First-principles data

crystal  symmetry  theory  result
Lu<sub>2</sub>Ni<sub>2</sub>Ga  Immm  MVS  density of states N(E) averaged over approximately E<sub>F</sub> ± 0.2 eV 0.529 states/eV per atom
2H-silver aluminium oxide  -  PBEsol on HSE06 bands + spin-orbit coupling  orientation-averaged electron mobility at 300 K 99.70 cm²/(V s); basal-plane component of the electron mobility tensor at 300 K 59.92 cm²/(V s); c-axis electron mobility at 300 K 179.3 cm²/(V s)